Calculated properties

| Crystal | Case | Theory | Remark | Result |
|---|---|---|---|---|
| La-doped m-HfO2 (P21/c), 6.25 cat% La, with 1.56% compensating O vacancies | lattice-matched to the polar phase's (001) plane under -1% biaxial strain, own minimum-energy orientation, cation disorder from a single Hf30La2O63 SQS | r2SCAN+rVV10 | not checked against measurements | average low-frequency dielectric constant at constant strain 17.6; out-of-plane static permittivity at fixed strain, long axis along the film normal and twofold axis in plane 15.5; tr(ε_∞)/3 4.61; lowest principal static dielectric constant at constant strain 15.0; median principal value of the static relative permittivity tensor, constant strain 18.6; maximum principal static dielectric constant, strain-clamped 19.2 |
| reaction Ta(N(CH3)2)(NH3)* → Ta(N(CH3)2)(NH2)* + H* on N-terminated ε-TaN(10-11) | - | RPBE//rev-vdW-DF2 | this method puts whole depositions too far uphill | reaction energy with each species adsorbed separately -1.13 eV |